bare W(110) versus amorphous SiO2 with 4.1 OH per nm², initial uptake of bis(cyclopentadienyl)dimethylhafnium after the inhibitor (dimethylamino)trimethylsilane (100 Pa; a layer with a one-molecule gap in each cell wherever it stays), precursor at 10 Pa
functional: transition-state theory on optB88-vdW//r²SCAN+rVV10 (no better than guessing on published processes)
remark: r2SCAN+rVV10 missed its lab check on sticking probabilities; first steps on ideal surfaces, not a film's selectivity; one patch of a glass that a learned potential made; the limits are for a further step that takes 1 s or no time; the slab has a lower form; this approach missed its lab check on selectivity; uptake on SiO2 is rough; uptake on W(110) may be too high
lower limit of log10 of the uptake-rate ratio W(110)/SiO<sub>2</sub> at 250 °C: 4.2
upper bound of log_10(r_W(110)/r_SiO<sub>2</sub>), r = uptake rate, at 250 °C: 7.3